First-principles data

Compound  Symmetry  Method  ΔE_f [eV/atom]
V2MoRu  P4/mmm, #123  HSE06 hybrid DFT  -0.39